{"formula": "IrCu2", "sg": "P-3m1", "case": "-4.5% biaxial strain in the (0001) plane", "xc": "PBE", "remark": "doubtful", "shortest Cu nearest-neighbour distance [Å]": 2.544}
{"formula": "CoCu", "sg": "C2/m", "xc": "PBE", "shortest Cu nearest-neighbour distance [Å]": 2.458, "maximum first-shell bond length around copper [Å]": 2.646}
{"formula": "copper cobalt indium oxide CuCo2InO4", "sg": "C2/m", "xc": "PBEsol", "shortest Cu nearest-neighbour distance [Å]": 2.043, "maximum first-shell bond length around copper [Å]": 2.043}
{"formula": "indium copper oxide InCuO", "sg": "P2/c", "xc": "PBEsol", "shortest Cu nearest-neighbour distance [Å]": 1.805, "maximum first-shell bond length around copper [Å]": 1.805}